DFT results

crystal & space group & system & functional & density of states within about 0.4 eV of the Fermi level [states/eV per atom] \\
\hline
BaSrNb2O6 & Fm-3m & neutral Ba interstitial, 30-atom cell & PBE & 0.274 \\
ordered Si₀.₅Sn₀.₅ & I4̄m2 & - & PBE & 0.149 \\